{"compound": "ordered Sn0.125Ge0.25Si0.625", "space_group": "No. 121", "method": "GFN1-xTB (tight binding)", "remark": "without LO-TO splitting", "highest zone-center phonon frequency [cm-1]": 457}